Simulation summary

Compound	System	Functional	Remark	Result
Si-N cleavage reaction in the SiN_x wet etch by aqueous HF (model cluster Si(NH$_2$)$_3$-N(SiH$_3$)$_2$)	1 M etchant, 3 more waters treated explicitly, associative channel	DLPNO-CCSD(T)/CBS//B3LYP-D4 plus ωB97M-V/SMD solvation	this method missed its lab check; the change with temperature is unreliable; probably overstates the barrier, as another protonated group would leave first; ωB97M-V's Si-N barriers are far below those from measured etch rates	log10(k$_{Eyring}$/s⁻¹) per bond at 80 °C with 1 mol/L etchant 1.0
the aqueous cleavage of the Si-Cl bond of SiH(SiH3)2-Cl (a cluster model of silicon after a halogen's etch) by F⁻	3 further explicit waters, etchant at 1 mol/L, associative path	LC-ωPBE-D3(BJ)/SMD//B3LYP-D4	this method missed its lab check; the change with temperature is unreliable; rough, as its top isn't a saddle	log10(k$_{Eyring}$/s⁻¹) per bond at 80 °C with 1 mol/L etchant 6.0
aqueous cleavage of the Si-O bond of Si(CH3)3-OSi(OH)3 (a cluster model of a silylated oxide or low-k film) by HF with HCl	reactants plus 3 explicit H2O, preformed etchant complex conc. 1 M, direct non-adduct route	ωB97M-V/C-PCM//B3LYP-D4	this method missed its lab check; the change with temperature is unreliable	per-bond log10 TST rate (rate in s⁻¹) for 1 M preassociated etchant at T = 80 °C -2.2
the aqueous cleavage of the Si-O bond of Si(CH3)-O at a corner of the cage Si4O6, whose other corners bear H (a cluster model of a low-k organosilicate) by HF with H3O⁺	3 further explicit waters, etchant at 1 mol/L, its parts already together, associative path	r²SCAN-D4/SMD//B3LYP-D4	this method missed its lab check; the change with temperature is unreliable	per-bond log10 TST rate (rate in s⁻¹) for 1 M preassociated etchant at T = 80 °C 0.7